HSE06 run on sapphire (Al2O3), C_Al-Mg_Al pair, charge +2, spin 1, about C1 symmetry, nucleus: O with 3 Al at 1.86 to 2.06 Å, 2.75 Å from the atom with the most spin finished: smallest-magnitude principal value of the ¹⁷O hyperfine tensor = 33.4 MHz, principal component of A(¹⁷O) with the second-largest magnitude = 33.9 MHz, largest-magnitude principal value of the ¹⁷O hyperfine tensor = -142 MHz, core-polarization contribution to the ¹⁷O isotropic hyperfine coupling constant = 49.3 MHz
HSE06 run on monoclinic HfO2, Y_Hf-Zr_Hf pair, charge +1, spin 1, about C1 symmetry, nucleus: O with 3 Hf at 2.08 to 2.36 Å and 1 O at 2.27 Å, 2.67 Å from the atom with the most spin finished: smallest-magnitude principal value of the ¹⁷O hyperfine tensor = -6.93 MHz, principal component of A(¹⁷O) with the second-largest magnitude = 8.67 MHz, largest-magnitude principal value of the ¹⁷O hyperfine tensor = -101 MHz, core-polarization contribution to the ¹⁷O isotropic hyperfine coupling constant = 35.5 MHz